{"formula": "the aqueous cleavage of the Si-O bond of Si(CH3)(OH)2-OSiH3 (a cluster model of a low-k organosilicate) by HF", "case": "1 further explicit water, etchant at 1 mol/L, associative path", "xc": "PBE0-D3(BJ)/SMD//B3LYP-D4", "remark": "this method missed its lab check", "Gibbs energy barrier at 25 °C (largest rise from the reactants or any minimum reached first) [kJ/mol]": 88.9, "log10 of the Eyring rate per bond in s⁻¹ (25 °C, 1 mol/L of etchant)": -2.8}
{"formula": "OH⁻/N(CH₃)₄⁺-driven aqueous cleavage of the Si-O bond in the SiO_xN_y model cluster Si(NH₂)(OH)₂-OSiH₃", "case": "3 additional explicit water molecules, 1 M preassociated etchant, alternative associative pathway, not the lowest path found", "xc": "r2SCAN-D4/SMD//B3LYP-D4", "remark": "this method missed its lab check", "Gibbs energy barrier at 25 °C (largest rise from the reactants or any minimum reached first) [kJ/mol]": 59.2}
{"formula": "Ge–N bond cleavage in GeF₃-NHGe(OH)₃ (a cluster model of the oxidized germanium nitride surface) by F⁻ in aqueous solution", "case": "3 additional explicit water molecules, 1 M etchant, associative mechanism", "xc": "LC-ωPBE-D3(BJ)/SMD//B3LYP-D4", "remark": "this method missed its lab check", "Gibbs energy barrier at 25 °C (largest rise from the reactants or any minimum reached first) [kJ/mol]": 51.8, "log10 of the Eyring rate per bond in s⁻¹ (25 °C, 1 mol/L of etchant)": 3.7}
{"formula": "reaction of HCl with the tin silicate model compound SnF₃-OSi(OH)₃ to break the Sn–O bond under aqueous conditions", "case": "3 extra explicit H2O, [preassociated etchant] = 1 M, via initial coordination of the entering group to the metal", "xc": "ωB97M-V/C-PCM//B3LYP-D4", "remark": "this method missed its lab check; the metal has fewer neighbors than in many solids, so may react far more easily than its film; the metal may hold too few waters; ωB97M-V's barriers on metals are below measured ones; forms with a further bridge, which can be much lower, were left out", "Gibbs energy barrier at 25 °C (largest rise from the reactants or any minimum reached first) [kJ/mol]": 42.3, "log10 of the Eyring rate per bond in s⁻¹ (25 °C, 1 mol/L of preassociated etchant)": 5.4}
{"formula": "aqueous cleavage of the Si-N bond of Si(OSiH3)(NH2)2-NHSiH3 (a cluster model of silicon oxynitride) by HO2⁻ (keeping its O-O bond)", "case": "3 additional explicit water molecules, 1 M etchant, associative mechanism", "xc": "r2SCAN-D4/SMD//B3LYP-D4", "remark": "this method missed its lab check; ωB97M-V's Si-N barriers are far below those from measured etch rates", "Gibbs energy barrier at 25 °C (largest rise from the reactants or any minimum reached first) [kJ/mol]": 39.0, "log10 of the Eyring rate per bond in s⁻¹ (25 °C, 1 mol/L of etchant)": 6.0}
{"formula": "Si(NH₂)F₂-N(SiH₃)₂ + 2 HF reaction in water (Si–N cleavage, silicon nitride cluster model)", "case": "associative reaction path, 1 M etchant as a preformed complex, 3 added explicit waters", "xc": "LC-ωPBE-D3(BJ)/SMD//B3LYP-D4", "remark": "this method missed its lab check; rough, as its top isn't a saddle; ωB97M-V's Si-N barriers are far below those from measured etch rates", "Gibbs energy barrier at 25 °C (largest rise from the reactants or any minimum reached first) [kJ/mol]": 39.7, "log10 of the Eyring rate per bond in s⁻¹ (25 °C, 1 mol/L of preassociated etchant)": 5.8}
{"formula": "OH⁻-mediated Ti–O bond scission in the TiO₂ model cluster Ti(OH)₂F-OTi(OH)₃ in water", "case": "microsolvated by 3 additional H2O, c(etchant) = 1 mol/L, bond hydrolysis", "xc": "ωB97M-V/C-PCM//B3LYP-D4", "remark": "this method missed its lab check; the metal has fewer neighbors than in many solids, so may react far more easily than its film; the metal may hold too few waters; ωB97M-V's barriers on metals are below measured ones; forms with a further bridge, which can be much lower, were left out", "Gibbs energy barrier at 25 °C (largest rise from the reactants or any minimum reached first) [kJ/mol]": 30.3, "log10 of the Eyring rate per bond in s⁻¹ (25 °C, 1 mol/L of etchant)": 7.5}
{"formula": "Si-O bond breaking by the H₃PO₄/H₃O⁺ pair in the water-solvated Si(CH₃)₂(OH)-OSi(OH)₃ cluster model of a low-dielectric-constant organosilicate", "case": "3 more explicit waters, c(etchant) = 1 mol/L, etchant preassembled, direct reaction with no adduct, alternative to the lowest route found", "xc": "LC-ωPBE-D3(BJ)/SMD//B3LYP-D4", "remark": "this method missed its lab check", "Gibbs energy barrier at 25 °C (largest rise from the reactants or any minimum reached first) [kJ/mol]": 100.4}
{"formula": "aqueous cleavage of the Si-O bond of Si(OH)-O at a bridgehead of the cage Si(OSiH2O)3SiH (a cluster model of SiO2) by water (helped by H3PO4)", "case": "extra explicit waters: 3, etchant: 1 M, mechanism: associative, path: alternative to the lowest found", "xc": "PBE0-D3(BJ)/SMD//B3LYP-D4", "remark": "this method missed its lab check", "Gibbs energy barrier at 25 °C (largest rise from the reactants or any minimum reached first) [kJ/mol]": 86.0}
{"formula": "wet-chemical oxidation of the Ge-Si bond in SiGe (GeH(OH)₂-SiH₃ cluster) by F⁻-containing aqueous H₂O₂", "case": "1 mol dm⁻³ preassociated etchant, 3 further water molecules treated explicitly, oxidation in more than one elementary step", "xc": "r2SCAN-D4/SMD//B3LYP-D4", "remark": "this method missed its lab check; ωB97M-V's barriers for Ge and SiGe are far above those from measured etch rates", "Gibbs energy barrier at 25 °C (largest rise from the reactants or any minimum reached first) [kJ/mol]": 59.5, "log10 of the Eyring rate per bond in s⁻¹ (25 °C, 1 mol/L of preassociated etchant)": 2.4}
{"formula": "the aqueous cleavage of the Hf-O bond of Hf(OH)3-OHf(OH)3 (a cluster model of HfO2) by OH⁻", "case": "4 further explicit waters, etchant at 1 mol/L, hydrolysis", "xc": "ωB97M-V/C-PCM//B3LYP-D4", "remark": "this method missed its lab check; the metal has fewer neighbors than in many solids, so may react far more easily than its film; the metal may hold too few waters; ωB97M-V's barriers on metals are below measured ones; forms with a further bridge, which can be much lower, were left out", "Gibbs energy barrier at 25 °C (largest rise from the reactants or any minimum reached first) [kJ/mol]": 53.3, "log10 of the Eyring rate per bond in s⁻¹ (25 °C, 1 mol/L of etchant)": 3.5}
{"formula": "Si-O bond breaking by H2O in the water-solvated Si(OH)₂F-OSiH₃ cluster model of SiO₂", "case": "competing associative path, not the lowest found, 4 extra explicit waters, pure water", "xc": "LC-ωPBE-D3(BJ)/SMD//B3LYP-D4", "remark": "this method missed its lab check", "Gibbs energy barrier at 25 °C (largest rise from the reactants or any minimum reached first) [kJ/mol]": 61.6}
{"formula": "H₃PO₄-induced splitting of Ge(OGeH₃)₂(OH)-OGeH₃ (GeO₂ model cluster) at its Ge–O bond under aqueous conditions", "case": "3 additional explicit water molecules, 1 M etchant, associative mechanism", "xc": "r2SCAN-D4/SMD//B3LYP-D4", "remark": "this method missed its lab check", "Gibbs energy barrier at 25 °C (largest rise from the reactants or any minimum reached first) [kJ/mol]": 32.8, "log10 of the Eyring rate per bond in s⁻¹ (25 °C, 1 mol/L of etchant)": 7.1}
{"formula": "HF-induced splitting of Si(OH)₂F-OSi(OH)₃ (SiO₂ model cluster) at its Si–O bond under aqueous conditions", "case": "2 additional explicit water molecules, 1 M etchant, associative mechanism", "xc": "ωB97M-V/SMD//B3LYP-D4", "remark": "this method missed its lab check", "Gibbs energy barrier at 25 °C (largest rise from the reactants or any minimum reached first) [kJ/mol]": 42.1, "log10 of the Eyring rate per bond in s⁻¹ (25 °C, 1 mol/L of etchant)": 5.4, "log10 of the second-order Eyring rate constant per bond in L mol⁻¹ s⁻¹ (25 °C, dilute limit)": 5.4}
{"formula": "H₂O₂-mediated oxidation of the SiGeSn model compound Si(SiH₃)(SnH₃)(OH)–H at the Si–H bond in water", "case": "etchant conc. 1 M, single-step oxidation, 3 added explicit H₂O", "xc": "ωB97M-V/C-PCM//B3LYP-D4", "remark": "this method missed its lab check; a lower path may exist", "Gibbs energy barrier at 25 °C (largest rise from the reactants or any minimum reached first) [kJ/mol]": 141.1, "log10 of the Eyring rate per bond in s⁻¹ (25 °C, 1 mol/L of etchant)": -11.9}
{"formula": "In–O bond scission in InCl₂(H₂O)-OIn(OH)₂(H₂O), a molecular model of In₂O₃, via acidic hydrolysis with H₃O⁺ in water", "case": "microsolvated by 3 additional H2O, c(etchant) = 1 mol/L, bond hydrolysis", "xc": "LC-ωPBE-D3(BJ)/SMD//B3LYP-D4", "remark": "this method missed its lab check; the metal has fewer neighbors than in many solids, so may react far more easily than its film; the metal may hold too few waters; ωB97M-V's barriers on metals are below measured ones; forms with a further bridge, which can be much lower, were left out", "Gibbs energy barrier at 25 °C (largest rise from the reactants or any minimum reached first) [kJ/mol]": 37.0, "log10 of the Eyring rate per bond in s⁻¹ (25 °C, 1 mol/L of etchant)": 6.3}
{"formula": "Ge-Ge bond of Ge(OH)₃-GeH₃, a cluster model of Ge, cleaved in water by acid hydrolysis with H₃O⁺", "case": "3 additional explicit water molecules, 1 M etchant, associative mechanism", "xc": "PBE0-D3(BJ)/SMD//B3LYP-D4", "remark": "this method missed its lab check; probably too high, as the hydronium must stay beside the bond; ωB97M-V's barriers for Ge and SiGe are far above those from measured etch rates", "Gibbs energy barrier at 25 °C (largest rise from the reactants or any minimum reached first) [kJ/mol]": 201.0, "log10 of the Eyring rate per bond in s⁻¹ (25 °C, 1 mol/L of etchant)": -22.4}
{"formula": "combined attack of HF and H₃O⁺ on a TiF₃-OTi(OH)₃ cluster representing TiO₂ with Ti–O bond rupture in aqueous medium", "case": "3 extra explicit H2O, [preassociated etchant] = 1 M, via initial coordination of the entering group to the metal", "xc": "ωB97M-V/C-PCM//B3LYP-D4", "remark": "this method missed its lab check; the metal has fewer neighbors than in many solids, so may react far more easily than its film; the metal may hold too few waters; ωB97M-V's barriers on metals are below measured ones; forms with a further bridge, which can be much lower, were left out", "Gibbs energy barrier at 25 °C (largest rise from the reactants or any minimum reached first) [kJ/mol]": 57.8, "log10 of the Eyring rate per bond in s⁻¹ (25 °C, 1 mol/L of preassociated etchant)": 2.7}
{"formula": "the aqueous cleavage of the Si-Si bond of SiH2(OH)-SiH3 (a cluster model of silicon) by HF with H3O⁺", "case": "3 further explicit waters, etchant at 1 mol/L, its parts already together, associative path", "xc": "LC-ωPBE-D3(BJ)/SMD//B3LYP-D4", "remark": "this method missed its lab check", "Gibbs energy barrier at 25 °C (largest rise from the reactants or any minimum reached first) [kJ/mol]": 119.7, "log10 of the Eyring rate per bond in s⁻¹ (25 °C, 1 mol/L of preassociated etchant)": -8.2}
{"formula": "HF₂⁻-mediated Zr–O bond scission in the ZrO₂ model cluster Zr(OH)F₂-OZr(OH)₃ in water", "case": "3 added explicit waters, c(etchant) = 1 mol/L, via initial addition of the new group to the metal", "xc": "LC-ωPBE-D3(BJ)/SMD//B3LYP-D4", "remark": "this method missed its lab check; the metal has fewer neighbors than in many solids, so may react far more easily than its film; the metal may hold too few waters; ωB97M-V's barriers on metals are below measured ones; forms with a further bridge, which can be much lower, were left out", "Gibbs energy barrier at 25 °C (largest rise from the reactants or any minimum reached first) [kJ/mol]": 48.2, "log10 of the Eyring rate per bond in s⁻¹ (25 °C, 1 mol/L of etchant)": 4.4}
{"formula": "H₃PO₄-induced splitting of Cd(OH)(H₂O)₂-TeH (CdTe model cluster) at its Cd–Te bond under aqueous conditions", "case": "3 added explicit waters, c(etchant) = 1 mol/L, via initial addition of the new group to the metal", "xc": "ωB97M-V/C-PCM//B3LYP-D4", "remark": "this method missed its lab check; the metal has fewer neighbors than in many solids, so may react far more easily than its film; the metal may hold too few waters; ωB97M-V's barriers on metals are below measured ones", "Gibbs energy barrier at 25 °C (largest rise from the reactants or any minimum reached first) [kJ/mol]": 50.4, "log10 of the Eyring rate per bond in s⁻¹ (25 °C, 1 mol/L of etchant)": 4.0}
{"formula": "breaking of the silicon-oxygen (Si-O) bond of Si(CH₂OH)(OH)₂-OSiH₃, a cluster model of a low-k film or a silane monolayer, by HF plus H₃O⁺ in water", "case": "associative reaction path, 1 M etchant as a preformed complex, 3 added explicit waters", "xc": "PBE0-D3(BJ)/SMD//B3LYP-D4", "remark": "this method missed its lab check", "Gibbs energy barrier at 25 °C (largest rise from the reactants or any minimum reached first) [kJ/mol]": 46.8, "log10 of the Eyring rate per bond in s⁻¹ (25 °C, 1 mol/L of preassociated etchant)": 4.6}
{"formula": "OH⁻-induced Si–Si cleavage of Si(SiH₃)F₂-SiH₃ in water (cluster model for Si)", "case": "no further explicit waters, etchant at 1 mol/L, associative path", "xc": "LC-ωPBE-D3(BJ)/SMD//B3LYP-D4", "remark": "this method missed its lab check; with so few waters the barrier may be far off", "Gibbs energy barrier at 25 °C (largest rise from the reactants or any minimum reached first) [kJ/mol]": 50.6, "log10 of the Eyring rate per bond in s⁻¹ (25 °C, 1 mol/L of etchant)": 3.9}
{"formula": "HF₂⁻-mediated cleavage of the Si(CH₃)₂-O Si-O bond in ring Si(CH₃)₂O(SiH₂O) (low-k organosilicate cluster model), in water", "case": "3 additional explicit water molecules, 1 M etchant, associative mechanism", "xc": "ωB97M-V/C-PCM//B3LYP-D4", "remark": "this method missed its lab check", "Gibbs energy barrier at 25 °C (largest rise from the reactants or any minimum reached first) [kJ/mol]": 36.1, "log10 of the Eyring rate per bond in s⁻¹ (25 °C, 1 mol/L of etchant)": 6.5}
{"formula": "reaction of HF(aq) with the low-k SiOCH model cluster Si(OH)₃-CH₃ that cleaves the Si–C bond", "case": "1 further explicit water, etchant at 1 mol/L, an alternative to the lowest path found, dissociative path", "xc": "LC-ωPBE-D3(BJ)/SMD//B3LYP-D4", "remark": "this method missed its lab check; rough, as a constrained structure stands in for a saddle", "Gibbs energy barrier at 25 °C (largest rise from the reactants or any minimum reached first) [kJ/mol]": 187.6}
{"formula": "Si-Si cleavage by HF₂⁻(aq) in silicon modeled as the Si(OH)₃-Si(OH)₃ cluster", "case": "3 additional explicit water molecules, 1 M etchant, associative mechanism", "xc": "ωB97M-V/SMD//B3LYP-D4", "remark": "this method missed its lab check", "Gibbs energy barrier at 25 °C (largest rise from the reactants or any minimum reached first) [kJ/mol]": 65.9, "log10 of the Eyring rate per bond in s⁻¹ (25 °C, 1 mol/L of etchant)": 1.3, "log10 of the second-order Eyring rate constant per bond in L mol⁻¹ s⁻¹ (25 °C, dilute limit)": 1.3}
{"formula": "H₃PO₄-assisted hydrolysis of the Si–O bond in the silicon oxynitride cluster model Si(OH)₃-OSi(NH₂)₃ in aqueous solution", "case": "3 additional explicit water molecules, 1 M etchant, associative mechanism", "xc": "ωB97M-V/C-PCM//B3LYP-D4", "remark": "this method missed its lab check", "Gibbs energy barrier at 25 °C (largest rise from the reactants or any minimum reached first) [kJ/mol]": 95.9, "log10 of the Eyring rate per bond in s⁻¹ (25 °C, 1 mol/L of etchant)": -4.0}
{"formula": "the aqueous cleavage of the Ge-H bond of Ge(SiH3)3-H (a cluster model of SiGe) by OH⁻ with N(CH3)4⁺", "case": "3 further explicit waters, etchant at 1 mol/L, its parts already together, direct path with no adduct", "xc": "ωB97M-V/C-PCM//B3LYP-D4", "remark": "this method missed its lab check; rough, as its top isn't a saddle; ωB97M-V's barriers for Ge and SiGe are far above those from measured etch rates", "Gibbs energy barrier at 25 °C (largest rise from the reactants or any minimum reached first) [kJ/mol]": 120.3, "log10 of the Eyring rate per bond in s⁻¹ (25 °C, 1 mol/L of preassociated etchant)": -8.3}
{"formula": "wet-etch step in which aqueous HF cleaves the Si-H bond on silicon (modeled as the cluster Si(SiH₃)₃-H)", "case": "2 additional explicit water molecules, 1 M etchant, associative mechanism", "xc": "r2SCAN-D4/SMD//B3LYP-D4", "remark": "this method missed its lab check", "Gibbs energy barrier at 25 °C (largest rise from the reactants or any minimum reached first) [kJ/mol]": 113.3, "log10 of the Eyring rate per bond in s⁻¹ (25 °C, 1 mol/L of etchant)": -7.1}
{"formula": "combined attack of HF and H₃O⁺ on a SiF₃-NHCH₃ cluster representing SiCN with Si–N bond rupture in aqueous medium", "case": "associative reaction path, 1 M etchant as a preformed complex, 3 added explicit waters", "xc": "ωB97M-V/C-PCM//B3LYP-D4", "remark": "this method missed its lab check; ωB97M-V's Si-N barriers are far below those from measured etch rates", "Gibbs energy barrier at 25 °C (largest rise from the reactants or any minimum reached first) [kJ/mol]": 77.9, "log10 of the Eyring rate per bond in s⁻¹ (25 °C, 1 mol/L of preassociated etchant)": -0.9}
{"formula": "aqueous oxidation of the Si-Si bond of SiH2(NH2)-SiH3 (a cluster model of silicon-rich nitride) by H2O2", "case": "with 3 extra water molecules treated explicitly, 1 mol L⁻¹ etchant, oxidation via a multistep mechanism", "xc": "PBE0-D3(BJ)/SMD//B3LYP-D4", "remark": "this method missed its lab check; probably overstates the barrier, as another protonated group would leave first", "Gibbs energy barrier at 25 °C (largest rise from the reactants or any minimum reached first) [kJ/mol]": 62.0, "log10 of the Eyring rate per bond in s⁻¹ (25 °C, 1 mol/L of etchant)": 1.9}
{"formula": "Si–N bond scission in SiF₃-NHSi(CH₃)₃, a molecular model of SiCN, via acidic hydrolysis with H₃O⁺ in water", "case": "extra explicit waters: 3, etchant: 1 M, mechanism: associative, path: alternative to the lowest found", "xc": "LC-ωPBE-D3(BJ)/SMD//B3LYP-D4", "remark": "this method missed its lab check; probably too high, as the hydronium must stay beside the bond; ωB97M-V's Si-N barriers are far below those from measured etch rates", "Gibbs energy barrier at 25 °C (largest rise from the reactants or any minimum reached first) [kJ/mol]": 60.3}